Simulation summary

Ca$_{15}$Ti$_{15}$Ru$_{2}$O$_{48}$ (P1, No. 1) was studied in HSE, where its calculated band gap equals 1.6 eV.
NaSrSiTe$_{3}$ (C2/m, No. 12) was studied in HSE, where its calculated band gap equals 2.7 eV.